DFT results

PW91 predicts that F incorporated on the O sublattice in OICl in #148 (1 in 12) (remark: doubtful: it includes the strain energy of another functional's geometry) has an energy of substitution of -0.9 eV.
WC gives the (0001) surface of corundum-type V2O3 in R-3c (7.2 Å film) a WF of 2.9 eV. In the lab, V2O3 (R-3c) shows a work function of 4.9 eV (photoemission spectroscopy).
GGA-PBEsol gives the (100) surface of RuVO4 in Cmmm (9.8 Å film) a surface energy per unit area of 1.1 J/m^2.
GGA-PBE predicts that ZrWAl<sub>6</sub> in #12 (under +1% of biaxial strain in the (001) plane ({101} on the underlying tetragonal axes)) has a density of states N(E) averaged over approximately E<sub>F</sub> ± 0.4 eV of 0.315 states/eV per atom.
GGA-PBEsol gives the (11-20) face of InBNP in #160 (8.5 Å film) a CBM depth below vacuum of 4.6 eV.
GGA-PBEsol predicts that a free-standing 2D crystal of SnPtSe<sub>4</sub> has an E<sub>vac</sub> − E<sub>VBM</sub> of 5.5 eV.
PBE+D3(BJ) predicts that a free-standing 2D crystal of VSnSe<sub>4</sub> in #10 (2 layers) has a net magnetic moment μ of 0.1 μB per atom.
GGA-PBE gives Na incorporated on the K sublattice in potassium lanthanum fluoride (KLaF<sub>4</sub>) in #31 (1 in 4) an energy of substitution of 0.3 eV.
GGA-PBE predicts that CdZnTe<sub>2</sub> in #122 has a formation energy from the elements of -0.5 eV atom⁻¹.
MACE-MPA-0+D3(BJ) (machine-learned potential) predicts that Pb incorporated on the In sublattice (site 1 of 2) in Y<sub>2</sub>Sc<sub>3</sub>In<sub>2</sub>N<sub>7</sub> in #44 (1 in 4) has an energy of substitution of 1.6 eV.
r²SCAN predicts that a free-standing 2D crystal of WSSe (remark: doubtful) has an E<sub>vac</sub> − E<sub>VBM</sub> of 6.0 eV.
LDA gives a neutral Se self-interstitial in TiSSe in #156 (27-atom cell, from the pure elements) (remark: doubtful: it includes the strain energy of another functional's geometry) a defect formation energy of 2.7 eV.
rev-vdW-DF2 gives a free-standing 2D crystal of ZrSSe in #156 (5 layers) an electron effective mass of 0.43 m0.
r²SCAN gives the (11-20) face of SnSi<sub>3</sub> in #160 (8.1 Å film, hydrogen-capped) a CBM depth below vacuum of 3.4 eV.
GGA-PBEsol gives Ga incorporated on the Ge sublattice in GeSi<sub>4</sub> in #12 (1 in 6) an energy of substitution of 0.5 eV.
LDA gives the (010) face of CrB-type ZrNi (14.8 Å film) a WF of 3.8 eV.
GGA-PBE predicts that the (11-20) face of CaAl<sub>2</sub>Si<sub>2</sub> in #164 (4.1 Å film) has a CBM depth below vacuum of 3.4 eV.
GGA-PBE predicts that the (11-20) face of hexagonal cesium magnesium chloride in #194 (14.9 Å film) has a surface energy per unit area of 0.1 J/m^2.
HSE06@PBE gives the (001) face of rock-salt silver bromide (14.6 Å film) a computed min. direct gap of 3.479 eV. Experimentally, bulk AgBr (phase not stated) has a smallest direct gap of 4.44 eV (4.2 K, exciton peak plus binding energy, optical absorption).
BLYP gives the (010) face of AuCu<sub>4</sub>Al<sub>5</sub> in #8 (4.1 Å film) a WF of 4.0 eV.
WC predicts that the (11-20) face of MgCdZn<sub>3</sub>S<sub>5</sub> in #160 (7.7 Å film) has a computed bandgap energy of 2.8 eV.
GGA-PBEsol gives a neutral In-on-Sb antisite (site 3 of 5) in In4Al4As3Sb5 in Cm (48-atom cell, from the pure elements) a defect formation energy of 2.2 eV.
r²SCAN predicts that the (010) face of ScIn<sub>2</sub>AlN<sub>4</sub> in #8 (8.5 Å film) has a computed min. direct gap of 1.485 eV.
HSE06@PBE gives the (11-20) surface of GaBN2 in P3m1 (7.2 Å film) a computed min. direct gap of 3.294 eV.